We ran PET-OMat-S (machine-learned potential) on the La-Zn compound LaZn (Pm$\bar{3}$m) (ε$_{biax}$ = -0.5% in the (110) plane) and found that its lowest optical phonon at the zone centre (negative if imaginary) is 111.7 cm⁻¹.

When RhPtCuAl3 (P4mm) is calculated with PET-OMat-S (machine-learned potential), the lowest optical phonon at the zone centre (negative if imaginary) is 76.90 cm⁻¹.

When HfNbC2 (P4/mmm) is calculated with DFT (PBEsol), the lowest optical phonon at the zone centre (negative if imaginary) is 192.9 cm⁻¹, the resistivity from phonons at 300 K (in the basal plane) is 21.49 μΩ cm, the resistivity from phonons at 300 K (along c) is 14.55 μΩ cm, the electron-phonon coupling constant λ is 0.609 and the electrons' mean free path at 300 K is 5.971 nm.

When Ge1 Mg1 N2 (R$\bar{3}$m) is calculated with DFT (PBEsol), the lowest optical phonon at the zone centre (negative if imaginary) is 213.6 cm⁻¹.